Calculated properties

Q: What does PBEsol on HSE06 geometries give for the Ge–N complex (Ge<sub>Al</sub>–N<sub>O</sub>) in α-Al<sub>2</sub>O<sub>3</sub> (charge +1, spin 1/2, about C1 symmetry, nucleus: O with 3 Al at 1.89 to 2.01 Å and 1 Ge at 1.96 Å, 2.69 Å from the atom with the most spin)?
A: The Fermi contact hyperfine coupling a<sub>iso</sub> of ¹⁷O is -1.18 MHz, the A<sub>dip</sub>(¹⁷O) (A∥ = A<sub>iso</sub> + 2A_dip) is -4.68 MHz, the nuclear quadrupole coupling constant of ¹⁷O is 2.67 MHz and the N↑ − N↓ in the atom's Voronoi cell is 0.026 electrons.

Task: estimate the HSE06//r2SCAN+rVV10 result for the removal of one surface atom as NH3(g) on amorphous Si<sub>2</sub>N<sub>2</sub>O with NH<sub>2</sub> (1.7 nm⁻²), OH (3.4 nm⁻²) and NH (3.4 nm⁻²), after adsorption of HF at 6.8 nm⁻² (1.18 nm² slab cell) (remark: not checked against measurements; a rebuilt layer, which a real surface needn't reach; an upper bound; one patch of a glass that a learned potential made; the starting surface has a lower form).
Answer: ΔE<sub>removal</sub> at the most favorable site found, with any ligands drawn from the surface 0.44 eV

Task: estimate the PW6B95-D3(BJ)//ωB97X-D3(BJ) result for the gas-phase oxidative addition Ir(acac)(CO)2 + PH3 → IrH(acac)(PH2)(CO)2 (acac: acetylacetonate) (remark: the same calculation in ωB97M-V missed its lab check on transition metals' reaction enthalpies).
Answer: H(products) − H(reactants) at 298 K -6.7 kJ mol⁻¹

Task: estimate the result of a collision-limit estimate on CCSD(T)//PBE0-D3(BJ) for the gas-phase reaction Cd(NEtMe)2 → Cd(NEtMe) + NEtMe (remark: not checked against measurements; the program warned about an electronic state).
Answer: log10(k∞,max/s⁻¹) at 200 °C -4.7, log10(k∞,max/s⁻¹) at 300 °C -0.3 and log10(k∞,max/s⁻¹) at 400 °C 2.8